Calculated properties

According to PBEsol, LaFe$_2$Ga (P6$_3$/mmc, #194) has a formation energy from the elements of -0.17 eV atom⁻¹.
According to r2SCAN, Ni$_2$AuIn (P4/mmm, #123) ((100) in-plane biaxial strain of +1.5%) has a cell volume per atom of 14.6 A^3/atom.
According to MACE-MPA-0 (machine-learned potential), CaCoRuSiGe (P4mm, #99) has a formation energy from the elements of -0.55 eV atom⁻¹.
According to optB86b-vdW, Cr$_2$Ir (Fd$\bar{3}$m, #227) ((001) in-plane biaxial strain of -0.5%) has a DOS near E$_F$ (about ±0.2 eV) of 0.771 states/eV per atom.